| compound | space group | system | method | remark | result |
|---|---|---|---|---|---|
| cobalt monosilicide | P2₁3 | isolated 1.31 nm thick (100) slab, slab of 24 atomic layers ending in Co/Si on each side, both truncated 0.87 Å above the next Co/Si plane, 300 K, current flow along the in-plane <100> axis of lower conductance | RPBE on rescaled r²SCAN geometries | not checked against measurements; functionals differ widely on its moments | width-normalized ballistic conductance 3.81 G₀/nm; area-specific ballistic conductance G_bal/A 0.221 ×10¹⁵ S/m²; ratio of ballistic conductance per cross-sectional area to that of the bulk 2.93; CRTA conductivity divided by the bulk value at identical τ 2.52; max(Gup, G_down)/G_total in the ballistic limit 50 % |
| nickel monoaluminide | Pm-3m | isolated 3.06 nm thick (111) slab, 37 atomic planes, top and bottom surfaces terminated by aluminum | PBEsol on rescaled r²SCAN geometries | - | Fermi-level DOS per atom 0.466 states/(eV atom) |